compound	case	theory	remark	result
formation of CH$_{2}$OH* and H* from CH$_{3}$OH* on the Ru(0001) slab with Cp preadsorbed at a surface density of 1.9 nm⁻²	supercell area of 1.59 nm²	harmonic transition-state theory on RPBE//rev-vdW-DF2	the reactant is unbound in this method, so this means little	log10(k$_{f}$/s⁻¹) at 200 °C 4.6; log10(k$_{f}$/s⁻¹) at 300 °C 5.9; log10(k$_{f}$/s⁻¹) at 400 °C 6.9
the reaction CH3C(O)2CHC(CH3)O* → CH3C(O)2CHC(CH2)O* + H* on Ir(100)	-	harmonic transition-state theory on r2SCAN+rVV10//rev-vdW-DF2	the same calculation in rev-vdW-DF2 missed its lab check on barriers	log10(k$_{f}$/s⁻¹) at 200 °C 10.9; log10(k$_{f}$/s⁻¹) at 300 °C 11.3; log10(k$_{f}$/s⁻¹) at 400 °C 11.6; log10 of the reverse rate constant in s⁻¹ at 300 °C, per site at unit coverages 2.9